First-principles data

w-AlN, nearest-neighbor Zn(Al)–Ga(Al) pair, charge +1, spin 1, about Cs symmetry, nucleus: Al with 4 N at 1.87 to 1.91 Å, 1.91 Å from the atom with the most spin / HSE06 hybrid DFT (remark: the isotropic part lacks core polarization) / aluminum-27 A-tensor principal value closest to zero -10.1 MHz / intermediate-magnitude principal value of the ²⁷Al hyperfine tensor -11.9 MHz / ²⁷Al principal hyperfine constant A_ii (largest in magnitude) -12.1 MHz
alpha-Al2O3, nearest-neighbor O(i)–La(Al) pair, charge -1, spin 1/2, about C1 symmetry, nucleus: Al with 6 O at 1.80 to 2.05 Å, 2.41 Å from the atom with the most spin / HSE06 hybrid DFT (remark: this charge is never the stable one; the isotropic part lacks core polarization) / aluminum-27 A-tensor principal value closest to zero -12.6 MHz / intermediate-magnitude principal value of the ²⁷Al hyperfine tensor -15.3 MHz / ²⁷Al principal hyperfine constant A_ii (largest in magnitude) -15.7 MHz